Simulation summary

| Crystal | Symmetry | Theory | Remark | Result |
|---|---|---|---|---|
| Mg2ScIn | P4/mmm | HSE | - | stiffness matrix element C13 30.35 GPa; stiffness matrix element C33 92.69 GPa; stiffness matrix element C44 47.43 GPa; VRH Poisson's ratio 0.289 |
| Cd7S5Se2 | R3m | GGA-PBEsol | - | stiffness matrix element C13 41.64 GPa; stiffness matrix element C33 92.50 GPa; stiffness matrix element C44 14.48 GPa; VRH Poisson's ratio 0.368; speed of sound (longitudinal, polycrystalline) 3.978 km/s; vt (polycrystal) 1.819 km/s |
| Ni2AgZn | P4/mmm | HSE | - | stiffness matrix element C13 124.5 GPa; stiffness matrix element C33 167.4 GPa; stiffness matrix element C44 93.57 GPa; VRH Poisson's ratio 0.326; speed of sound (longitudinal, polycrystalline) 4.757 km/s; vt (polycrystal) 2.420 km/s |
| Pt2AgGa | P4/mmm | GGA-PBEsol | - | stiffness matrix element C13 164.4 GPa; stiffness matrix element C33 236.2 GPa; stiffness matrix element C44 68.58 GPa; isotropically averaged Drude plasma energy 6.830 eV; in-plane Drude plasma frequency 6.350 eV; c-axis Drude plasma frequency 7.701 eV |
| MgIn2GeN4 | I-42m | HSE12 | - | stiffness matrix element C13 133.4 GPa; stiffness matrix element C33 197.3 GPa; stiffness matrix element C44 114.9 GPa; VRH Poisson's ratio 0.294; speed of sound (longitudinal, polycrystalline) 6.594 km/s; vt (polycrystal) 3.559 km/s |
| BaMgTe2 | R3m | PBEsol+D3(BJ) | - | stiffness matrix element C13 29.37 GPa; stiffness matrix element C33 95.18 GPa; stiffness matrix element C44 30.20 GPa; VRH Poisson's ratio 0.281; speed of sound (longitudinal, polycrystalline) 3.714 km/s; vt (polycrystal) 2.051 km/s |
| ZnScAsSe | R3m | GGA-PBEsol | - | stiffness matrix element C13 45.75 GPa; stiffness matrix element C33 106.6 GPa; stiffness matrix element C44 6.18 GPa; VRH Poisson's ratio 0.403; speed of sound (longitudinal, polycrystalline) 4.076 km/s; vt (polycrystal) 1.643 km/s |
| AgIrS2 | P-3m1 | rev-vdW-DF2 | - | stiffness matrix element C13 83.75 GPa; stiffness matrix element C33 118.0 GPa; stiffness matrix element C44 1.86 GPa; VRH Poisson's ratio 0.437 |
| ZnInPS | R3m | GGA-PBEsol | - | stiffness matrix element C13 40.53 GPa; stiffness matrix element C33 127.5 GPa; stiffness matrix element C44 27.00 GPa; VRH Poisson's ratio 0.302; speed of sound (longitudinal, polycrystalline) 4.949 km/s; vt (polycrystal) 2.636 km/s |
| MoVS2Se2 | P-6m2 | r²SCAN+D3(BJ) | - | stiffness matrix element C13 12.75 GPa; stiffness matrix element C33 48.66 GPa; stiffness matrix element C44 14.60 GPa; largest on-site spin moment 0.992 μ_B; VRH Poisson's ratio 0.219 |
| ScAl2Ga2N5 | R3m | GGA-PBEsol | - | stiffness matrix element C13 89.69 GPa; stiffness matrix element C33 375.3 GPa; stiffness matrix element C44 37.23 GPa; VRH Poisson's ratio 0.328; speed of sound (longitudinal, polycrystalline) 7.859 km/s; vt (polycrystal) 3.975 km/s |
| Ti2NiSi | P4/mmm | GGA-PBEsol | - | stiffness matrix element C13 144.9 GPa; stiffness matrix element C33 260.7 GPa; stiffness matrix element C44 97.74 GPa; VRH Poisson's ratio 0.385; speed of sound (longitudinal, polycrystalline) 6.210 km/s; vt (polycrystal) 2.681 km/s |
| MoSi2-type Ti2Pd | I4/mmm | GGA-PBEsol | - | stiffness matrix element C13 128.3 GPa; stiffness matrix element C33 193.2 GPa; stiffness matrix element C44 92.41 GPa; VRH Poisson's ratio 0.308; speed of sound (longitudinal, polycrystalline) 5.852 km/s; vt (polycrystal) 3.082 km/s |
| Ir2Au | I4/mmm | GGA-PBEsol | - | stiffness matrix element C13 212.0 GPa; stiffness matrix element C33 335.9 GPa; stiffness matrix element C44 104.9 GPa; isotropically averaged Drude plasma energy 5.912 eV; in-plane Drude plasma frequency 5.942 eV; c-axis Drude plasma frequency 5.852 eV |
| Mg3BN3 | P4/mmm | HSE | - | stiffness matrix element C13 52.13 GPa; stiffness matrix element C33 295.6 GPa; stiffness matrix element C44 26.69 GPa; VRH Poisson's ratio 0.300; speed of sound (longitudinal, polycrystalline) 8.505 km/s; vt (polycrystal) 4.543 km/s |
| WCu2Al | P4/mmm | GGA-PBEsol | - | stiffness matrix element C13 162.4 GPa; stiffness matrix element C33 200.6 GPa; stiffness matrix element C44 152.9 GPa; VRH Poisson's ratio 0.301; speed of sound (longitudinal, polycrystalline) 5.317 km/s; vt (polycrystal) 2.837 km/s |
| Sr2SnSe3 | P-3m1 | GGA-PBEsol | - | stiffness matrix element C13 36.81 GPa; stiffness matrix element C33 75.45 GPa; stiffness matrix element C44 40.45 GPa; VRH Poisson's ratio 0.258; speed of sound (longitudinal, polycrystalline) 4.110 km/s; vt (polycrystal) 2.346 km/s |
| CaScSeS | R3m | GGA-PBEsol | - | stiffness matrix element C13 52.00 GPa; stiffness matrix element C33 127.2 GPa; stiffness matrix element C44 65.56 GPa; VRH Poisson's ratio 0.230; speed of sound (longitudinal, polycrystalline) 6.006 km/s; vt (polycrystal) 3.556 km/s |
| NaBZrO4 | I-4 | HISS | - | stiffness matrix element C13 32.82 GPa; stiffness matrix element C33 96.54 GPa; stiffness matrix element C44 22.21 GPa; VRH Poisson's ratio 0.272; speed of sound (longitudinal, polycrystalline) 5.485 km/s; vt (polycrystal) 3.070 km/s |
| CaSn2S3 | P-3m1 | GGA-PBEsol | - | stiffness matrix element C13 47.40 GPa; stiffness matrix element C33 94.12 GPa; stiffness matrix element C44 49.74 GPa; VRH Poisson's ratio 0.269; speed of sound (longitudinal, polycrystalline) 4.930 km/s; vt (polycrystal) 2.773 km/s |
| Mg2Zn3Se2Te3 | R3m | GGA-PBEsol | - | stiffness matrix element C13 29.83 GPa; stiffness matrix element C33 86.17 GPa; stiffness matrix element C44 13.32 GPa; VRH Poisson's ratio 0.333; speed of sound (longitudinal, polycrystalline) 3.883 km/s; vt (polycrystal) 1.944 km/s |
| FePtMnNi5 | P4/mmm | GGA-PBEsol | - | stiffness matrix element C13 174.2 GPa; stiffness matrix element C33 303.1 GPa; stiffness matrix element C44 141.8 GPa; largest on-site spin moment 3.236 μ_B; VRH Poisson's ratio 0.295; speed of sound (longitudinal, polycrystalline) 5.716 km/s |
| Cd3Mg2SeTe4 | I-4m2 | GGA-PBEsol | - | stiffness matrix element C13 35.40 GPa; stiffness matrix element C33 46.76 GPa; stiffness matrix element C44 19.27 GPa; VRH Poisson's ratio 0.350; speed of sound (longitudinal, polycrystalline) 3.429 km/s; vt (polycrystal) 1.646 km/s |
| Zn5Se2Te3 | I-4m2 | GGA-PBEsol | - | stiffness matrix element C13 44.26 GPa; stiffness matrix element C33 75.84 GPa; stiffness matrix element C44 34.04 GPa; VRH Poisson's ratio 0.300; speed of sound (longitudinal, polycrystalline) 3.988 km/s; vt (polycrystal) 2.132 km/s |
| YInSSe | R3m | GGA-PBEsol | - | stiffness matrix element C13 23.72 GPa; stiffness matrix element C33 66.04 GPa; stiffness matrix element C44 15.63 GPa; VRH Poisson's ratio 0.282; speed of sound (longitudinal, polycrystalline) 3.576 km/s; vt (polycrystal) 1.970 km/s |
| Cd4ZnS4Se | R3m | GGA-PBEsol | - | stiffness matrix element C13 43.49 GPa; stiffness matrix element C33 102.2 GPa; stiffness matrix element C44 16.39 GPa; VRH Poisson's ratio 0.360; speed of sound (longitudinal, polycrystalline) 4.203 km/s; vt (polycrystal) 1.968 km/s |
| ScInCO | P63mc | GGA-PBEsol | - | stiffness matrix element C13 87.09 GPa; stiffness matrix element C33 284.6 GPa; stiffness matrix element C44 49.10 GPa; VRH Poisson's ratio 0.288; speed of sound (longitudinal, polycrystalline) 6.578 km/s; vt (polycrystal) 3.588 km/s |
| BaNi3 | R-3m | GGA-PBEsol | - | stiffness matrix element C13 21.00 GPa; stiffness matrix element C33 131.2 GPa; stiffness matrix element C44 10.30 GPa; VRH Poisson's ratio 0.314 |
| RbHgF | P4/nmm | PBEsol+D3 | doubtful: it relaxed to a cell whose proportions differ from the given one's by over 8% | stiffness matrix element C13 18.07 GPa; stiffness matrix element C33 75.26 GPa; stiffness matrix element C44 11.30 GPa; VRH Poisson's ratio 0.301; speed of sound (longitudinal, polycrystalline) 2.889 km/s; vt (polycrystal) 1.542 km/s |
| MgPtNiZn | I-4m2 | GGA-PBEsol | - | stiffness matrix element C13 133.4 GPa; stiffness matrix element C33 177.4 GPa; stiffness matrix element C44 92.66 GPa; isotropically averaged Drude plasma energy 6.368 eV; in-plane Drude plasma frequency 5.638 eV; c-axis Drude plasma frequency 7.621 eV |
| AlSiSe | R-3m | rVV10 | - | stiffness matrix element C13 14.44 GPa; stiffness matrix element C33 49.10 GPa; stiffness matrix element C44 10.92 GPa; VRH Poisson's ratio 0.263 |
| CsGaPH | P3m1 | GGA-PBEsol | - | stiffness matrix element C13 21.00 GPa; stiffness matrix element C33 49.51 GPa; stiffness matrix element C44 27.45 GPa; VRH Poisson's ratio 0.233; speed of sound (longitudinal, polycrystalline) 4.059 km/s; vt (polycrystal) 2.395 km/s |